DFT results

r2SCAN+rVV10 predicts that Cs2LiSmBr6 (Fm-3m, No. 225) has a dNN(Li–Br) of 2.70 Å, a dNN(Sm–Br) of 2.82 Å and a dNN(Cs–Br) of 3.91 Å.
r²SCAN predicts that CrFe7 (I4/mmm, No. 139) has a N(EF) of 0.50 per eV per atom.
r²SCAN gives ScPdZn3 (Pm-3m) an interband ε2 at 3 eV of 9.0 and an interband ε2 at 5 eV of 7.8.
r²SCAN gives LaY4Pd5 (P4/mmm, No. 123) a Pd 4d PDOS per atom integrated over occupied states of 9.3 and a DOS-weighted average of E − EF over occupied Pd 4d states of -3.39 eV.
r2SCAN+rVV10 gives C8H10CoN4O6S2 (P-1) a Co 3d PDOS per atom integrated over occupied states of 7.3, a band center ε_3d − E_VBM of occupied Co states of -1.94 eV, a C 2p PDOS per atom integrated over occupied states of 2.1, a band center ε_2p − E_VBM of occupied C states of -6.29 eV, an O 2p PDOS per atom integrated over occupied states of 4.8 and a band center ε_2p − E_VBM of occupied O states of -4.92 eV.
r2SCAN+U gives FeAsO2Cl (P2_1/m, No. 11) a hole effective mass along a direction 13° from [101] of 1.3 m_0, a hole effective mass along a direction 3° from [10−1] of 2.5 m_0 and a m*h,b of 6.7 m_0.
r²SCAN gives Hf3NiCu2Zn3 (P-62m, No. 189) a Hf 5d PDOS per atom integrated over occupied states of 3.4, a DOS-weighted average of E − EF over occupied Hf 5d states of -2.22 eV, a Ni 3d PDOS per atom integrated over occupied states of 9.0, a DOS-weighted average of E − EF over occupied Ni 3d states of -1.90 eV, a Cu 3d PDOS per atom integrated over occupied states of 9.6 and a DOS-weighted average of E − EF over occupied Cu 3d states of -3.79 eV.
r²SCAN gives Ce7Ni3 (P6_3mc, No. 186) a Ce 5d projected DOS at the Fermi level (states/eV per Ce atom) of 0.71, a Ce 4f projected DOS at the Fermi level (states/eV per Ce atom) of 1.74 and a Ni 3d projected DOS at the Fermi level (states/eV per Ni atom) of 0.26.